Simulation summary

According to HSE06 (partly with r²SCAN force constants) + T-matrix and Boltzmann transport, Bi on Si's site in β-Si3N4 (P63/m) (charge -1, Bi relaxed off the site, like an interstitial beside a vacancy, no free-carrier scattering, 1e20 defects/cm³, 300 K, relaxation-time approximation) (remark: the same calculation in r2SCAN missed its lab check on dopants that give free carriers; the defect's scattering is probably a little low; this method makes the pure crystal's conductivity far too high) has a frequency below which phonons carry 50% of the heat of 5.2 THz and a phonon MFP at 50% thermal conductivity accumulation of 43 nm. At the r²SCAN + T-matrix and Boltzmann transport level, chromium at the zinc position in B4 OZn (300 K, defect conc. 1E20/cm3, q = +1, 3 unpaired e⁻, relaxation-time approx., excl. free-carrier scattering) (remark: this method missed its lab check on dopants that give free carriers; the defect's scattering is probably a little low; leaves out scattering by the defect's spin or reorientation) shows a frequency below which phonons carry 50% of the heat of 2.3 THz and a phonon MFP at 50% thermal conductivity accumulation of 62 nm. At the PBEsol (partly with r²SCAN force constants) + T-matrix and Boltzmann transport level, H on O's site in α-Al2O3 (R-3c) (charge -2, 1 unpaired electron, H relaxed off the site, like an interstitial beside a vacancy, no free-carrier scattering, 1e20 defects/cm³, 300 K, relaxation-time approximation) (remark: the same calculation in r2SCAN missed its lab check on dopants that give free carriers; the defect's scattering is probably a little low; leaves out scattering by the defect's spin or reorientation) shows a frequency below which phonons carry 50% of the heat of 4.6 THz and a phonon MFP at 50% thermal conductivity accumulation of 27 nm.